DFT results

According to SevenNet-l3i5 (machine-learned potential), Ga2AlInP4 (Cm) has an energy of mixing from InGa3P4 and InAl3P4 in the Cm structure of -3.631 meV/atom.